HSE06 predicts that AlTaGe (P4/nmm) (on the lattice of MgTaGe) has a theoretical band gap of 0.00 eV.